Simulation summary

At the optB86b-vdW level, rhombohedral Ge2Se3 [R-3m, no. 166] shows a ρ of 5.71 g/cm³, a decomposition energy (negative if stable) of 20 meV/atom and an electronic density of states at the Fermi level N(EF) of 0.48 per eV per atom.